DFT (r2SCAN) run on C on O's site with added H near the interface of amorphous SiO2 on amorphous InGaZnO4, 2.2 Å into the amorphous InGaZnO4 from interface 2 (remark: one site in one model; shallow levels aren't counted; the passivant doesn't stay bonded at the defect; includes a wider rearrangement of the stack) finished: charge state stable throughout the band gap of amorphous InGaZnO4 = 7 e